Within a mean-field microkinetic model on rev-vdW-DF2 (worse than guessing on published processes), Ru growth on Ru(0001) by thermal ALD from dicarbonyl(cyclopentadienyl)(ethyl)ruthenium(II), O₂ and NH₃ dosed in that order (doses: 10 Pa for 2 s then 100 Pa for 10 s then 100 Pa for 10 s, with 5 s purges) (remark: this model missed its lab check; the model has no sink for the precursor's carbon, so any that stays limits growth; no sign that the precursor is stable; rests on which adsorbates are assumed to crowd each other; the precursor may go on decomposing, so the real window may end far lower; the film may be impure) is found to have an ALD window upper limit (scan range 50–400 °C) of 400 °C.
Within a mean-field microkinetic model on r2SCAN+rVV10//rev-vdW-DF2 (worse than guessing on published processes), thermal ALD of Rh on Rh(111) from Rh(C2H4)2Cp, then O2, then CH3OH (doses: 10 Pa for 2 s then 100 Pa for 10 s then 100 Pa for 10 s, with 5 s purges) (remark: this model missed its lab check; depends on steps whose barriers are unknown; the model has no sink for the precursor's carbon, so any that stays limits growth; no sign that the precursor is stable; the slab's lower magnetic state isn't used) is found to have an ALD window upper limit (scan range 50–400 °C) of 400 °C.